Calculated properties

## a-InGaZnO$_{4}$ at a low density of 5.24 g/cm³, O atom (neighbours Ga at 1.93 Å (which has 4 O), In at 2.20 Å (5 O), In at 2.26 Å (5 O), In at 2.28 Å (5 O); 2.64 Å from the defect) at an O vacancy holding one H (charge -1; as H on metal; the missing O was bonded to 2 In and 1 Ga; nearest metals Ga at 1.8 Å, In at 2.2 Å, In at 2.5 Å, Ga at 3.2 Å and In at 3.5 Å)
r2SCAN meta-GGA results
remark: not checked against measurements; a learned potential made the glass; metals trap two of the electrons, and in HSE06 such forms are almost never as stable as charge +1; includes a lasting rearrangement of the glass; without the cell's charged background, about 0.2 eV higher per unit of positive charge; with the core hole its sign may differ
initial-state O 1s core-level binding energy shift relative to the O average in the defect-free film: 0.74 eV
initial-state O 1s core-level binding energy shift relative to the same atom in the defect-free structure: 0.62 eV